When a Ga atom (bonded to 4 O; 3.99 Å from the defect) at an O vacancy (charge +2; the missing O was bonded to 1 In and 3 Zn; nearest metals Zn at 2.2 Å, Zn at 2.6 Å, In at 2.7 Å, Zn at 2.7 Å and Zn at 3.3 Å) in amorphous In-Ga-Zn-O (In:Ga:Zn = 3:1:1) is calculated with DFT (r2SCAN) (remark: such values missed their lab check; a learned potential made the glass), the quadrupole coupling C_Q of ⁷¹Ga is -18.8 MHz and the field-gradient asymmetry η is 0.75.